the gas-phase ligand exchange HfF4 + SiH2I2 → HfF3I + SiH2FI was studied in ωB97X-D3(BJ), where its bond length r(Hf–F) (reactant 1, reacting bond) equals 1.90 angstrom, its Hf-F Mayer BO (reacting bond, reactant 1) equals 0.98, its Hirshfeld partial charge on the Hf atom of the first reactant equals 1.07 e, its reacting Si-I bond distance in reactant 2 equals 2.41 angstrom, its BO_Mayer(Si–I) of the reacting bond in reactant 2 equals 1.18 and its Si Hirshfeld charge (reactant 2) equals 0.24 e.